crystal	system	method	remark	result
interstitial Sb in amorphous MoN	initially placed in the largest voids and relaxed, averaged over sites	PBEsol on r2SCAN geometries	the same calculation in r2SCAN missed its lab check; a learned potential made the glass; some hops end in hardly any well; an estimate, as the glass settled further at some sites; single hops understate the barrier to diffusion	solution energy at the easiest hop's saddle against bulk Sb 3.77 eV
interstitial Mg in amorphous Ru80P20	initially placed in the largest voids and relaxed, averaged over sites	PBEsol on r2SCAN geometries	not checked against measurements; a learned potential made the glass; other atoms move most in some hops; some hops end in hardly any well	solution energy at the easiest hop's saddle against bulk Mg 1.94 eV